DFT results

Task: estimate the r2SCAN meta-GGA result for a pair made of Si-site Ga and Si-site Ga (Ga_{Si}–Ga_{Si}) in 4H-SiC (4H structure, charge state 0, at the silicon site coordinated by 4 carbon atoms at 1.89 to 1.90 Å) (remark: the ground state's spin is unsure).
Answer: Bader charge of Si (one atom 4.0 Å from the defect's centre) 2.77 e, Bader charge of Si (mean over 2 atoms 4.1 Å from the defect's centre) 2.77 e and Bader charge of Si (one atom 4.6 Å from the defect's centre) 2.76 e